Computed values

formula, space group, system, functional, result
Bi5CsS8, C2/m, -, r2SCAN+rVV10, formation enthalpy -0.58 eV atom⁻¹
TiRa2O4, I4/mmm, -, DFT-HSE06, calculated E_gap 3.23 eV
CuK2BAs2, C2/m, -, DFT-HSE06, calculated E_gap 1.42 eV
kappa-Co3AlC, Pm-3m, -, "r2SCAN, from the optical spectrum", free-carrier plasma energy 3.82 eV
delafossite CuScO2, R-3m, temperature: 300, Boltzmann equation in PET-MAD (on a structure that the potential relaxed and DFT didn't), "mean phonon thermal conductivity κ_ph at 300 K from the Peierls-Boltzmann equation with a learned interatomic potential 25.40 W/m·K; κ_L along the highest-κ_L direction (BTE, MLIP, 300 K) 36.90 W/m·K; Boltzmann-transport lattice thermal conductivity κ_l along the poorest-conducting direction at 300 K from a machine-learned force field 19.6 W/m·K; anisotropy factor κ_lat(max)/κ_lat(min) at T = 300 K from the BTE with MLIP force constants 1.88; Tr(κ_L)/3 of the isotope-pure crystal at 300 K from the phonon Boltzmann equation with an ML interatomic potential 26.00 W/m·K; phonon ⟨Γ/ω⟩ at 300 K (MLIP, BTE) 1.4 %"
CsSbCl6, R-3, -, r2SCAN+rVV10, net spin moment 0.00 μB/atom
Nb3SiB5, P-62m, -, DFT-r2SCAN, energy width of the hyperbolic regime 0.00 eV; C* (CIE L*C*h) 6; lightness in CIE L*a*b* colour space 88; a* -1; b* 6; minimum plasma frequency over polarization directions 5.73 eV
Al4SiC4, P63mc, -, DFT-r2SCAN, formation enthalpy -0.09 eV atom⁻¹
Ru2VTa5, I4/mmm, -, r2SCAN+rVV10, formation enthalpy -0.30 eV atom⁻¹
LiZrCl4, P2/m, -, HSE06+D3, calculated E_gap 1.15 eV
Ga7Ca, Fm-3m, -, DFT-PBEsol, formation enthalpy -0.13 eV atom⁻¹
ThSrN2, P63/mmc, -, r2SCAN+rVV10, theoretical density 7.97 g cm⁻³; formation energy with respect to competing phases 21 meV/atom; cohesive energy 6.05 eV atom⁻¹